First-principles data

SrYAl4 in I-4m2 by SevenNet-0 (machine-learned potential) => frequency of the lowest Γ-point optical mode (negative values denote imaginary frequencies) 77.81 1/cm